Simulation summary

| Formula | System | Theory | Remark | Stable charge state q at E_F = E_V (amorphous InGaZnO4) [e] | q(E_F = E_CBM), a-InGaZnO4 [e] |
|---|---|---|---|---|---|
| N on O's site near the interface of amorphous SiO2 on amorphous InGaZnO4 | 1.3 Å into the amorphous SiO2 from interface 1, at a site bonded to 2 Si + 1 Zn | HSE06 | one site in one model; shallow levels aren't counted | 1 | -1 |